First-principles data

Calculations on BiKO₃ (#182) with HSE yield a net spin moment of 0.0 Bohr magnetons per atom.
With r²SCAN, we obtain for Fe6CoAl (P4/mmm) a net spin moment of 2.2 Bohr magnetons per atom.
Calculations on AuIrZr (#63) with r²SCAN yield a net spin moment of 0.0 Bohr magnetons per atom.
With r²SCAN+U, we obtain for Ni₂₄Zn₅LiO₃₀ (#12) a net spin moment of 0.0 Bohr magnetons per atom.
With HSE, we obtain for Bi8In3IrTa3SbO28 (P1) a net spin moment of 0.0 Bohr magnetons per atom.
With HSE, we obtain for CuLiNaPO₄ (#20) a net spin moment of 0.0 Bohr magnetons per atom.
With HSE, we obtain for Cs3Ge3As (R3m) a net spin moment of 0.0 Bohr magnetons per atom.
With r²SCAN, we obtain for PbNa (#123) a net spin moment of 0.0 Bohr magnetons per atom.
Calculations on SnZn₁₅P₈N₂₄ (#1) with r²SCANh yield a net spin moment of 0.0 Bohr magnetons per atom.
With r²SCAN+rVV10, we obtain for Ge₄SeS₃ (#2) a net spin moment of 0.0 Bohr magnetons per atom.
With r²SCAN, we obtain for MoTi₇N₈ (#71) a net spin moment of 0.0 Bohr magnetons per atom.
Calculations on AlTeI (#62) with r²SCAN+rVV10 yield a net spin moment of 0.0 Bohr magnetons per atom.
Calculations on V₈Bi₇TlO₃₂ (#3) with r²SCAN yield a net spin moment of 0.0 Bohr magnetons per atom.
With r²SCAN, we obtain for SiB₃O₆ (#205) a net spin moment of 0.0 Bohr magnetons per atom.
Calculations on Be₂ZnRb₂Te₄ (#72) with r²SCAN+rVV10 yield a net spin moment of 0.0 Bohr magnetons per atom.
With r²SCAN, we obtain for Zr6GeTa2O18 (C2/c) a net spin moment of 0.0 Bohr magnetons per atom.
Calculations on RhPtSe₂Cl₂ (#11) with rev-vdW-DF2 yield a net spin moment of 0.0 Bohr magnetons per atom.
Calculations on Co₈Ge₁₃Te₁₁ (#1) with r²SCAN yield a net spin moment of 0.0 Bohr magnetons per atom.
Calculations on Pd₈Te (#139) with r²SCAN yield a net spin moment of 0.0 Bohr magnetons per atom.
With r²SCAN+U+rVV10, we obtain for V₂MgF₁₂ (#148) a net spin moment of 0.0 Bohr magnetons per atom.
Calculations on RuBaGeO (#129) with r²SCAN+rVV10 yield a net spin moment of 0.0 Bohr magnetons per atom.
Calculations on Zn₁₀Pd₃ (#121) with r²SCAN yield a net spin moment of 0.0 Bohr magnetons per atom.
Calculations on Hg₂Ca (#191) with r²SCAN yield a net spin moment of 0.0 Bohr magnetons per atom.
Calculations on Pd₆La₈Ca (#148) with r²SCAN yield a net spin moment of 0.0 Bohr magnetons per atom.